Q: What does r2SCAN give for a defect pair of H in an interstitial position and N in an interstitial position in monoclinic hafnia in P2$_1$/c (spin magnetic moments of 0 and 1 μB in charge states +2 and +1, respectively, metastable in charge state +1) (remark: a lower electronic state was found; one charge is never the lowest (negative U); from an extrapolated curve; such values missed their lab check)?
A: The relaxation energy in charge state +1, from the equilibrium geometry of charge state +2 is 4.04 eV.

Q: What does HISS give for a defect pair of H in an interstitial position and a native O interstitial in α-quartz silicon dioxide in P3$_2$21 (spin magnetic moments of 0 and 1 μB in charge states +1 and 0, respectively, metastable in charge state 0) (remark: a lower electronic state was found; such values missed their lab check)?
A: The relaxation energy in charge state +1, from the equilibrium geometry of charge state 0 is 3.85 eV and the relaxation energy in charge state 0, from the equilibrium geometry of charge state +1 is 5.76 eV.

Task: estimate the HSE06 result for substitutional Nb on the Si site in 4H-silicon carbide (at the k site of Si, total magnetic moment 0 μ_B for q = +1 and 1 μ_B for q = 0) (remark: such values missed their lab check).
Answer: relaxation energy in charge state +1, from the equilibrium geometry of charge state 0 0.37 eV, Huang-Rhys parameter for charge state +1, from the relaxed geometry of charge state 0 7.1, ħΩ (charge +1, +1/0 configuration coordinate) 45 meV, relaxation energy in charge state 0, from the equilibrium geometry of charge state +1 0.34 eV, Huang-Rhys parameter for charge state 0, from the relaxed geometry of charge state +1 6.8 and ħΩ (charge 0, +1/0 configuration coordinate) 42 meV

Task: estimate the HSE06 result for substitutional As on the N site in beta-silicon nitride in P6$_3$/m (N site type: 3 × Si at mean 1.73 Å, spin polarization 1 μB at q = +1 and 0 μB at q = 0, metastable minimum used for q = 0) (remark: one charge is never the lowest (negative U); such values missed their lab check).
Answer: relaxation energy in charge state +1, from the equilibrium geometry of charge state 0 0.75 eV, Huang-Rhys parameter for charge state +1, from the relaxed geometry of charge state 0 10, ħΩ (charge +1, +1/0 configuration coordinate) 64 meV, relaxation energy in charge state 0, from the equilibrium geometry of charge state +1 0.80 eV, Huang-Rhys parameter for charge state 0, from the relaxed geometry of charge state +1 11 and ħΩ (charge 0, +1/0 configuration coordinate) 67 meV